At the HSE12+SOC level, Li3MgRh4Zn4 in #8 (remark: doubtful: it includes the strain energy of another functional's geometry) shows a mixing energy relative to MgRhZn and LiRhZn in the Amm2 structure of 17.45 meV per atom.
According to GGA-PBEsol, the RhCoP(100) surface in #129 (8.7 Å film) has a WF of 5.0 eV.
At the GGA-PBEsol level, Sr2Ta2O7 in #12 shows a B0 of 89 GPa.
At the EV93 level, the In2F3(010) surface in #12 (8.6 Å film) shows an electron affinity (EA) of 3.1 eV.
According to HSEsol, the La3Pt2NiZnSn2(010) surface in #38 (19.4 Å film) has a WF of 2.6 eV.
According to r2SCAN meta-GGA, thallium at the cadmium position (site 1 of 2) in Cd2Zn5Te7 in #160 (1 in 6) has an a-axis length of 4.408 Å, a c of 76.72 Å, an avg. dopant–NN distance (4 neighbors) of 2.977 Å and a relative variation of the volume per atom of 1.101 %.
At the GGA-PBEsol level, a neutral vacant vanadium site (site 1 of 2) in VHfTaC3 in #156 (48-atom cell) shows a DOS within ~0.4 eV of EF of 0.329 states/eV per atom.
At the r²SCAN+rVV10 level, CoNiCu2 in P-6m2 shows a DOS within ~0.4 eV of EF of 0.751 states/eV per atom, a degree of spin polarisation around EF of -49.88 % and a maximum local spin moment of 1.927 μ_B.
At the PET-OMat-S (machine-learned potential) level, the (010) surface of Ti5MoC6 in C2/m (9.1 Å film) shows an E_surf of 3.2 J/m^2.
According to GGA-PBEsol, the YPt2Ge(10-10) surface in #194 (15.0 Å film) (remark: doubtful) has a DOS within ~0.2 eV of EF of 0.397 states/eV per atom.
According to rSCAN, Ag2AuVSe4 in P-42m (remark: doubtful: the cell and its end members may not have kept one structure) has a mixing energy relative to Au3VSe4 and Ag3VSe4 in the P-43m structure of -0.292 meV per atom.
At the GGA-PBEsol level, the Ti4CuAl3(11-20) surface in #160 (4.3 Å film) shows a WF of 3.9 eV.
According to r2SCAN meta-GGA, the Au5Zn2Al2(110) surface in #12 (8.2 Å film) has a WF of 4.6 eV.
At the r2SCAN meta-GGA level, Ti2Cr2N3 in #69 shows an atomic volume of 10 Å3/atom.
According to GGA-PBEsol, molybdenum at the niobium position in NbVF6 in #225 (1 in 4) (remark: not the ground state; doubtful: the cell isn't fully relaxed) has a DOS within ~0.4 eV of EF of 0.674 states/eV per atom, a degree of spin polarisation around EF of -6.38 %, a total spin moment per cell of 7.016 μ_B and a maximum local spin moment of 2.005 μ_B.
At the r2SCAN meta-GGA level, a film with its surfaces parallel to the (110) planes of TiIrO4 (about 9 Å thick ({100} on the underlying tetragonal axes), with S for the outermost O) shows a calculated bandgap energy of 0.0 eV.
At the r²SCAN+SOC level, Nb2W3Si3C8 in #156 shows a DOS within ~0.4 eV of EF of 0.436 states/eV per atom.
At the GGA-PBEsol level, La4Y4Sc in I4/mmm (remark: without LO-TO splitting) shows a maximum zone-center phonon frequency (no LO-TO splitting) of 151 cm-1.
At the HSE06@PBE level, the (100) surface of Ga5P3As2 in C2 (17.5 Å film) shows an electron affinity (EA) of 3.4 eV.
According to HSE06 hybrid DFT, the (11-20) surface of Sc2N in P63mc (9.6 Å film) has a DOS within ~0.2 eV of EF of 0.675 states/eV per atom.
At the HSE06 hybrid DFT level, hafnium at the niobium position in Ba2FeNbO6 in #123 (1 in 4) (remark: not the ground state) shows a DOS within ~0.4 eV of EF of 0.041 states/eV per atom, a degree of spin polarisation around EF of 99.99 % and a maximum local spin moment of 4.100 μ_B.
According to HSE06 hybrid DFT, Br substituting for O (4-fold site) in Cd2SnO4 in Pbam (1 in 16) has a calculated widest gap in the density of states around EF of 1.526 eV and a calculated energy separation between the highest filled and lowest empty states of 0.000 eV.
According to DFT-LDA, the Ag3Al(001) surface in #15 (11.7 Å film) has a DOS within ~0.2 eV of EF of 0.303 states/eV per atom.
At the DFT-LDA level, Na substituting for In in zinc-blende InAs in F-43m (1 in 16) (remark: doubtful) shows a total spin moment per cell of 0.001 μ_B.